{"formula": "Hf3Si2 on InAs(001)", "xc": "r2SCAN", "areal energy density of the interface [J m-2]": 0.02}
{"formula": "Rh(001) on LaScO3(001) (orthorhombic perovskite structure)", "xc": "r2SCAN+rVV10", "remark": "this method failed a lab check: a work of adhesion's change between two substrates", "reversible work per unit area to separate the interface into two free surfaces [J m-2]": 1.82, "W_ad (capped at 2γ_metal) [J m-2]": 1.82, "Young's contact angle [°]": 114}
{"formula": "Ta5As4/Si (110)", "xc": "r2SCAN", "areal energy density of the interface [J m-2]": 1.28}
{"formula": "fluorine interstitial at the interface between In0.5Al0.5P and the In0.5Ga0.5P(001) substrate", "case": "1.55×10¹⁴ cm⁻²", "xc": "HSE06", "E_seg (relative to bulk In0.5Ga0.5P) [eV]": -0.68, "E_seg (relative to bulk In0.5Al0.5P) [eV]": -0.05, "partition energy in In0.5Al0.5P relative to In0.5Ga0.5P [eV]": -0.63}
{"formula": "tetragonal TaTe4 (110) on top of rhombohedral GaBO3 (10-14)", "xc": "r2SCAN+rVV10", "remark": "this method failed a lab check: work of separation", "work per unit area to separate the interface into two free surfaces [J m-2]": 0.31}
{"formula": "KNbO3/KNb0.5Sb0.5O3 heterojunction, strained to KNb0.5Sb0.5O3 (001)", "xc": "a dielectric-dependent hybrid+SOC", "remark": "this method failed a lab check: barrier for electrons", "conduction band discontinuity ΔE_c (positive if higher in KNb0.5Sb0.5O3) [eV]": 1.174}
{"formula": "trigonal Ag2F (10-10)/monoclinic Ta2O5 (100) stack", "xc": "r2SCAN+rVV10 with HSE06 band edges", "remark": "this method failed a lab check: a barrier's change between two metals on one substrate", "electron Schottky barrier [eV]": 1.38, "hole Schottky barrier [eV]": 3.31}
{"formula": "tetragonal ThOTe (001) deposited on tetragonal Ga2AsP (100) [zincblende (110)]", "xc": "r2SCAN+rVV10 with HSE06 band edges", "valence band discontinuity ΔE_v (positive if higher in ThOTe) [eV]": -0.03, "conduction band discontinuity ΔE_c (positive if higher in ThOTe) [eV]": -1.24}
{"formula": "monolayer MoS2 on an As (0001) electrode", "xc": "r2SCAN+rVV10", "unrelaxed work of adhesion [J m-2]": 0.276, "interlayer distance [angstrom]": 3.375, "contact work function [eV]": 4.258, "sheet-induced vacuum level shift [eV]": 0.222}
{"formula": "interface between Ag (001) and corundum-type Al2O3 (11−20)", "xc": "r2SCAN+rVV10", "remark": "this method failed a lab check: a work of adhesion's change between two substrates", "reversible work per unit area to separate the interface into two free surfaces [J m-2]": 0.90, "W_ad (capped at 2γ_metal) [J m-2]": 0.90, "Young's contact angle [°]": 108, "expt.": "Ag on Al2O3: work of adhesion 0.435 J/m² (polycrystal, solid metal, sintered at 700 C in H2)"}
{"formula": "interface between Pt3Sn (111) and Ni2B (101)", "xc": "r2SCAN+rVV10", "reversible work per unit area to separate the interface into two free surfaces [J m-2]": 3.48, "W_ad (capped at 2γ_metal) [J m-2]": 3.42, "Young's contact angle [°]": 0, "interfacial distance [angstrom]": 1.83}
{"formula": "hexagonal Pt2Si3 (0001) on top of anti-Ruddlesden–Popper Ca4Bi2O (001)", "xc": "r2SCAN+rVV10", "closest atomic contact across the interface [angstrom]": 2.87, "dipole potential step across the interface [eV]": 0.97}
{"formula": "ZnO/Mg0.25Zn0.75O heterojunction, strained to ZnO (0001)", "xc": "HSE06+SOC", "conduction band discontinuity ΔE_c (positive if higher in Mg0.25Zn0.75O) [eV]": 0.335, "computed energy gap of ZnO [eV]": 2.472, "computed energy gap of Mg0.25Zn0.75O [eV]": 3.037}
{"formula": "interface between Ga (010) and GaN (10−10)", "xc": "r2SCAN+rVV10", "remark": "this method failed its lab check", "reversible work per unit area to separate the interface into two free surfaces [J m-2]": 1.95, "W_ad (capped at 2γ_metal) [J m-2]": 1.95, "Young's contact angle [°]": 61}
{"formula": "cubic AlP (110) on top of tetragonal CuAlS2 (110), lattice match 2", "xc": "r2SCAN+rVV10", "reversible work per unit area to separate the interface into two free surfaces [J m-2]": 1.89, "minimum atom–atom separation across the interface [angstrom]": 2.23, "potential energy step across the interfacial dipole layer [eV]": -0.05}
{"formula": "tetragonal Zn3P2 (001) on top of orthorhombic Cs2Se3 (010)", "xc": "r2SCAN+rVV10", "work per unit area to separate the interface into two free surfaces [J m-2]": 0.73, "closest atomic contact across the interface [angstrom]": 2.44, "dipole potential step across the interface [eV]": 1.18}